Calculated properties

According to r²SCAN on HSE06 geometries, a substitutional Au impurity neighboring vanadium in an interstitial position in diamond cubic Si (charge 0, spin 1, about C3v symmetry, nucleus: Si with 4 Si at 2.33 to 2.36 Å, 4.79 Å from the atom with the most spin, mean of 3 alike) (remark: the isotropic part lacks core polarization) has an isotropic hyperfine interaction with the ²⁹Si nucleus of -15.4 MHz and a ²⁹Si anisotropic hyperfine parameter b (with A∥ = a + 2b) of -0.42 MHz. According to PBEsol on HSE06 geometries, the Ga–C complex (Ga(Si)–C(i)) in 4H-SiC (P63mc) (4H polytype, charge 0, spin 1/2, on the quasi-cubic site of Si, about Cs symmetry, nucleus: Si with 4 C at 1.79 to 1.86 Å, 1.79 Å from the atom with the most spin, mean of 2 alike) (remark: the isotropic part lacks core polarization) has an isotropic hyperfine interaction with the ²⁹Si nucleus of -80.8 MHz and a ²⁹Si anisotropic hyperfine parameter b (with A∥ = a + 2b) of -10.2 MHz. At the PBEsol on HSE06 geometries level, Cd replacing Si in α-quartz SiO2 (P3221) (charge +1, spin 3/2, about C1 symmetry, nucleus: Si with 4 O at 1.59 to 1.66 Å, 3.78 Å from the atom with the most spin) (remark: a lower, rearranged state exists; the isotropic part lacks core polarization) shows an isotropic hyperfine interaction with the ²⁹Si nucleus of 9.19 MHz and a ²⁹Si anisotropic hyperfine parameter b (with A∥ = a + 2b) of -0.36 MHz.